Simulation summary

compound & symmetry & system & theory & remark & result \\
\hline
Ir$_{3}$Ni & R$\bar{3}$m, No. 166 & - & RPA@PBEsol & doubtful: it includes the strain energy of another functional's geometry & ΔH$_{f}$ 0.02 eV/atom \\
Ca$_{3}$CuN$_{2}$O & P4/mmm, No. 123 & +3% uniaxial strain parallel to [001] & PBEsol+U & - & N(E) within ~0.2 eV of E$_{F}$ 0.525 states/eV per atom \\
Mn2TiS4 & Cm & +0.8% biaxial strain in the (001) plane & WC & - & N(E) within ~0.2 eV of E$_{F}$ 0.608 states/eV per atom; spin polarization near E$_{F}$ 1.26 %; largest on-site spin moment 4.232 μ_B \\
W$_{2}$FeB$_{2}$ & P4/mbm, No. 127 & - & r2SCAN+SOC & - & N(E) within ~0.2 eV of E$_{F}$ 0.425 states/eV per atom; largest on-site spin moment 1.999 μ_B; magnitude of the largest atomic orbital magnetic moment 0.102 μ_B \\